Computed values

Compound  Space group  Method  Result
orthorhombic ordered CsI0.75Cl0.25  Cmmm  r2SCAN+rVV10  ⟨q_Bader⟩(Cs) 0.82 e; ⟨q_Bader⟩(I) -0.81 e; ⟨q_Bader⟩(Cl) -0.87 e
CrPa(PO4)2  C2/m  HSE06  magnitude of the largest Cr magnetic moment within atomic spheres 3.19 Bohr magnetons; magnitude of the largest Pa magnetic moment within atomic spheres 0.81 Bohr magnetons
rhombohedral CsLaSeS  R3m  r2SCAN+rVV10  effective mass of conduction electrons within the a–b plane 0.57 mₑ; electron effective mass along [001] 0.62 mₑ
tetragonal USnTe (uranium tin telluride)  P4/nmm  r2SCAN+rVV10  Drude plasma frequency 2.18 eV; root mean square (RMS) electron velocity on the Fermi surface 2.28 ×10⁵ m/s; ρλ 28.1 ×10⁻¹⁶ Ω m²; ħω_p,min 1.02 eV; maximum plasma frequency 2.57 eV; ρ × λ (best axis) 19.9 ×10⁻¹⁶ Ω m²
tetragonal Co-Pt compound CoPt8  I4/mmm  r²SCAN  shortest Pt–Pt bond length 2.70 Å; minimum Co–Pt interatomic distance 2.73 Å
monoclinic Mg-Pd-Au compound Mg2Pd2Au3  C2/m  r²SCAN  absolute value of the nuclear quadrupole coupling constant of palladium 62.7 MHz; highest-frequency Pd NQR line 18.5 MHz
Al2AmSi2O8  P-3c1  r²SCAN  energy above the convex hull 1 meV/atom; cohesive energy of the solid 6.35 eV per atom; density 4.44 g cm⁻³; formation energy E_f calculated with spin–orbit coupling (SOC) -3.138 eV per atom
tetragonal Zr4RhGe (zirconium rhodium germanide)  I422  r²SCAN  minimum Rh–Ge interatomic distance 2.73 Å; minimum Zr–Rh interatomic distance 2.83 Å